Computed values

The (11-20) surface of Cd2SeTe (space group R3m) (11.1 Å film) was studied in MACE-MPA-0 (machine-learned potential), where its surface energy equals 0.19 J/m2.
Within PET-OMat-S (machine-learned potential), a TiWSi4(110) slab (space group F222) (slab thickness = 8.2 Å) is found to have a surface energy of 2.35 J/m2.
a GaAl2(001) slab (space group C2/c) (slab thickness = 4.6 Å) was studied in DFT-PBEsol, where its surface energy equals 0.81 J/m2.
a PtGeO3(010) slab (space group Cc) (slab thickness = 17.6 Å) was studied in DFT (r2SCAN) (remark: doubtful: it includes the strain energy of another functional's geometry), where its surface energy equals 1.37 J/m2.
Within PBE+SOC, the (100) face of matlockite (PbFCl) (space group P4/nmm) (slab thickness = 4.1 Å) is found to have a surface energy of 0.12 J/m2.
a SnSi2CGe2(11-20) slab (space group P3m1) (slab thickness = 3.8 Å) was studied in PET-MAD-S 1.6 (machine-learned potential), where its surface energy equals 1.02 J/m2.
Within PET-OMat-S (machine-learned potential), a Ti2NbN3(010) slab (space group Immm) (slab thickness = 8.6 Å) is found to have a surface energy of 0.99 J/m2.
Within revPBE, a Nb2C(10-10) slab (space group P-3m1) (slab thickness = 21.7 Å) (remark: doubtful: it includes the strain energy of another functional's geometry) is found to have a surface energy of 3.00 J/m2.
Within PET-OMAD-S (machine-learned potential), the (10-10) surface of wurtzite AlSb (space group P63mc) (15.0 Å film) is found to have a surface energy of 0.54 J/m2.
Within DFT (r2SCAN), an InGa3As2Sb2(11-20) slab (space group P3m1) (slab thickness = 6.4 Å) is found to have a surface energy of 0.44 J/m2.
Within DFT-PBE, a Fe3C2(110) slab (space group I4/mmm) (slab thickness = 8.0 Å) is found to have a surface energy of 0.62 J/m2.
a HfMoN2(11-20) slab (space group P-6m2) (slab thickness = 6.0 Å) was studied in DFT-PBE (remark: doubtful: it includes the strain energy of another functional's geometry), where its surface energy equals 1.56 J/m2.
a PdNi4(100) slab (space group C2/m) (slab thickness = 7.2 Å) was studied in EAM (force field), where its surface energy equals 1.81 J/m2.
a BaCdAsF(100) slab (space group P4/nmm) (slab thickness = 6.6 Å) was studied in DFT (r2SCAN), where its surface energy equals 0.72 J/m2.
Within PET-MAD-S 1.6 (machine-learned potential), the (10-11) surface of Nb2WMo2 (space group R-3m) (11.3 Å film) is found to have a surface energy of 3.08 J/m2.
In experiments on HfC (phase not stated), the mean surface energy is 2.13 J/m² (1723 K, multiphase equilibrium). a B1 HfC(001) slab (slab thickness = 16.3 Å) was studied in DFT-PBE, where its surface energy equals 1.72 J/m2.
a ZrS2(001) slab (space group P21/c) (slab thickness = 9.3 Å) was studied in PET-MAD-S 1.6+D3(BJ) (machine-learned potential), where its surface energy equals 1.09 J/m2.
Within SevenNet-l3i5 (machine-learned potential), a CrSi2(110) slab (space group I4/mmm) (slab thickness = 6.5 Å) is found to have a surface energy of 1.71 J/m2.
a HgZnSeTe(11-20) slab (space group R3m) (slab thickness = 4.3 Å) was studied in DFT (r2SCAN), where its surface energy equals 0.20 J/m2.
Within DFT (r2SCAN), the (11-20) face of breithauptite (NiSb) (space group P63/mmc) (slab thickness = 3.9 Å) is found to have a surface energy of 0.78 J/m2.
Within DFT-PBE, the (001) surface of Ta3Ge4Si2 (space group C222) (6.7 Å film) (remark: doubtful: it includes the strain energy of another functional's geometry) is found to have a surface energy of 1.74 J/m2.
Within MACE-MPA-0 (machine-learned potential), the (010) surface of Ni2GeSi (space group P21/m) (6.8 Å film) is found to have a surface energy of 1.57 J/m2.
Within optB86b-vdW, a LiHg3(0001) slab (space group P63/mmc) (slab thickness = 4.7 Å) (remark: doubtful: it includes the strain energy of another functional's geometry) is found to have a surface energy of 0.49 J/m2.
The (11-20) surface of Ga3P2As (space group P3m1) (5.8 Å film) was studied in DFT-PBEsol, where its surface energy equals 0.84 J/m2.
The (11-20) surface of HgZn4S5 (space group R3m) (5.8 Å film) was studied in SevenNet-0 (machine-learned potential), where its surface energy equals 0.37 J/m2.
Within DFT-PBEsol, the (010) surface of Hf3ZrCN (space group Amm2) (7.5 Å film) is found to have a surface energy of 2.31 J/m2.
Within MACE-MPA-0 (machine-learned potential), a CsCl-type AlPt(110) slab (slab thickness = 6.5 Å) is found to have a surface energy of 0.86 J/m2.
The (010) surface of RuRhCoAl3 (space group Amm2) (8.3 Å film) was studied in DFT-PBEsol, where its surface energy equals 2.52 J/m2.
Within SevenNet-l3i5 (machine-learned potential), an YNbO4(100) slab (space group P21) (slab thickness = 5.1 Å) is found to have a surface energy of 0.82 J/m2.
Within PET-OMat-S (machine-learned potential), a chalcopyrite CuAlTe2(110) slab (slab thickness = 10.8 Å) is found to have a surface energy of 0.32 J/m2.
Within DFT (LDA), a CaBrCl(110) slab (space group P2/m) (slab thickness = 14.2 Å) (remark: doubtful: it includes the strain energy of another functional's geometry) is found to have a surface energy of 0.40 J/m2.
an α-NaAlO2(11-20) slab (slab thickness = 8.6 Å) was studied in DFT (r2SCAN), where its surface energy equals 1.61 J/m2.